Within r²SCAN, NaAgBiO3 in Pnn2 is found to have an E_f of -1.01 eV/atom.